Computed values

We ran r2SCAN on the Co1 Mn1 Si2 (10-1) surface (space group P2_1) and found that its work function is 4.77 eV. When Ga1 Si1 W1 (space group P4/nmm) is calculated with r2SCAN, the volume is 14.3 Å³ per atom. When Cr1 Dy1 Ge1 O5 (space group C2/c) is calculated with r2SCAN (remark: 4f moments left out), the largest atomic moment is 2.30 μB, the magnetisation is 0.00 T and the lead of parallel spins over the best other order is -16 meV per magnetic atom. When As2 Mg1 Se6 Zr1 (space group P-1) is calculated with r²SCAN+rVV10, the density is 5.04 g/cm³, the energy above competing phases is 15 meV/atom and the cohesive energy is 3.83 eV/atom.